Al₂SeTe₂ [Imm2, No. 44] / evGW0 from r2SCAN / evGW0 direct band gap: 3.36 eV
MgSeTeZn [R3m, No. 160] / evGW0 from r2SCAN / evGW0 direct band gap: 3.23 eV
ZnPSeS2 [C2/m] / evGW0 from r2SCAN / evGW0 direct band gap: 3.58 eV
Al₂GeTe [P-4m2, No. 115] / evGW0 from r2SCAN / evGW0 direct band gap: 2.08 eV
CaO₆Pt₃ [Cmmm, No. 65] / evGW0 from r2SCAN / evGW0 direct band gap: 1.15 eV
O₃TlV [Pbcm, No. 57] / evGW0 from r2SCAN / evGW0 direct band gap: 5.19 eV
Ba₂In₂O₆Sr [I4/mmm, No. 139] / evGW0 from r2SCAN / evGW0 direct band gap: 3.50 eV
Ga2GeTe [I-42d] / evGW0 from r2SCAN / evGW0 direct band gap: 1.25 eV
Ag₂CdS₃SeSi [Cm, No. 8] / evGW0 from r2SCAN / evGW0 direct band gap: 2.29 eV